Computed values

1. monoclinic Si2GeO6 in #5: PBE energy relative to the composition-weighted average of GeO2 and SiO2 in their P3121 forms 11.30 meV/atom